Pd on Zr's site in monoclinic ZrO2 [P21/c] (charge -1, spin 1/2, about C1 symmetry, nucleus: O with 1 Pd at 2.14 Å and 3 Zr at 2.16 to 2.27 Å, 2.14 Å from the atom with the most spin) was studied in HSE06, where its ¹⁷O A-tensor eigenvalue of smallest magnitude equals -6.50 MHz, its ¹⁷O HFC principal value A$_{ii}$ (second largest in magnitude) equals -6.72 MHz, its ¹⁷O principal hyperfine coupling constant (largest in magnitude) equals -16.1 MHz and its core correction A$_{1c}$ to the ¹⁷O Fermi-contact hyperfine coupling equals 1.88 MHz.
Within rev-vdW-DF2, the band of the bend of CH bonded to two C (mixed with the C-C stretch of CH bonded to two C; O-C stretch of CH3 bonded to O; the 3rd highest in wavenumber of 8 such; one mode per cell) at the reacting site after the step O-H* + SiPh(OMe)3 → O-SiPh(OMe)2* + MeOH on α-cristobalite SiO2(101) with 4.9 single silanols per nm² (1.6 nm² cell) (remark: such values missed their lab check in r2SCAN+rVV10; the product may have lower forms) is found to have a ν̃_harm of 1067 1/cm.